Compound & Symmetry & Theory & Result \\
\hline
Sc$_3$Ir$_4$P$_4$ & No. 71 & r²SCAN & n(Sc 3d) per atom summed over filled states 2.0; scandium 3d band centre (filled states only, Fermi level at zero) -2.86 eV; n(Ir 5d) per atom summed over filled states 8.0; iridium 5d band centre (filled states only, Fermi level at zero) -3.76 eV; n(P 3p) per atom summed over filled states 3.6; phosphorus 3p band centre (filled states only, Fermi level at zero) -5.44 eV \\
ScHfFeCo & No. 99 & r²SCAN & bulk modulus under hydrostatic loading 124 GPa \\
FrGa(SeO$_4$)$_2$ & No. 12 & r²SCAN & EFG V$_{zz}$ (Fr) -15.7 ×10²¹ V/m²; EFG asymmetry (Fr) 0.73; EFG V$_{zz}$ (Ga) 1.45 ×10²¹ V/m²; EFG asymmetry (Ga) 0.35; magnitude of C$_Q$(Ga) 5.98 MHz; highest Ga NQR frequency 3.05 MHz \\
Ba2MnHfSe5 & Cmc21 & r2SCAN+rVV10 & c-axis hole effective mass 2.6 m_e; hole effective mass along the b axis 3.6 m_e; a-axis hole effective mass 10 m_e \\
MnPt$_2$ & No. 63 & r²SCAN & resistivity–mean free path product along the worst axis 19.8 ×10⁻¹⁶ Ω m² \\
ErNi4P2 & P42/mnm & r²SCAN & width of the energy range where the principal components of Re ε differ in sign 0.00 eV; interband ε$_2$ averaged over 800–2500 nm 41 \\
Na$_2$Hg$_2$OsO$_6$ & No. 12 & HSE06 & theoretical minimum vertical gap between the valence and conduction bands 2.14 eV; theoretical band-gap energy (incl. SOC) 2.21 eV; theoretical lowest direct energy gap with spin–orbit effects 2.21 eV \\
La$_2$Cu$_4$AsP$_3$ & No. 115 & r²SCAN & magnitude of C$_Q$(As) 108 MHz; highest As NQR frequency 54.0 MHz \\